Simulation summary

a (100)-oriented tetragonal Ti5In2Bi surface (I4/mmm, No. 139) (8.4 Å thick) was studied in r²SCAN+rVV10, where its work function Φ equals 4.15 eV.
Within DFT (r2SCAN), monoclinic Nb2V2B3 (C2/m, No. 12) is found to have a bulk modulus B of 191 GPa.
Within BEEF-vdW, As_P (next to 1 Si) in triclinic ZrSiP2 (P1, No. 1) (1 out of 14) (remark: doubtful: it includes the strain energy of another functional's geometry) is found to have a ΔE_sub of 0.50 eV.
cubic KRbU2O6 (Fm-3m, No. 225) was studied in LDA+U (remark: doubtful), where its calculated largest eigenvalue gap in the neighborhood of the Fermi level equals 2.915 eV.
The (11-20) surface of CaAl2Si2-type BaMg2As2 (P-3m1) (6.7 Å film) was studied in hybrid DFT (HSE06), where its ionization potential (IP) equals 4.17 eV.
Ca6SnSiNF (F-43m) was studied in BEEF-vdW, where its 50th-percentile optical transition energy equals 2.014 eV.
rhombohedral TiCo2Al2 (R3m, No. 160) was studied in DFT-PBEsol, where its lowest ω_opt(Γ) (< 0 if imaginary) equals 76.45 1/cm.
orthorhombic FePtPd6Ni8 (Cmmm, No. 65) was studied in DFT (r2SCAN), where its density equals 11.05 g/cm3, its mean nearest-neighbor separation equals 2.570 angstrom, its cell length a equals 5.352 angstrom, its lattice constant b equals 14.25 angstrom, its lattice parameter c equals 5.355 angstrom and its mean bond length at the Pt site for 12-fold coordination equals 2.630 angstrom.
Within TM, neutral V_Sc (12-fold site) in tetragonal Sc4PtIn3 (P4/mmm, No. 123) (32-atom host supercell, chemical potentials taken from the elemental phases) (remark: doubtful: it includes the strain energy of another functional's geometry) is found to have an energy of formation of 1.74 eV.
a (110)-oriented tetragonal MgSc4Ag surface (P4/mmm, No. 123) (9.2 Å thick) was studied in DFT (r2SCAN), where its near-Fermi-level density of states (DOS, window half-width ≈ 0.2 eV) equals 1.379 states/eV per atom.
The (100) surface of V2AuS4 (Imm2) (6.3 Å film) was studied in DFT-PBEsol, where its γ_surf equals 1.15 J/m².
Within HISS, the (010) surface of HgSbTeI (Cm) (6.4 Å film) is found to have an electron affinity (EA) of 3.93 eV.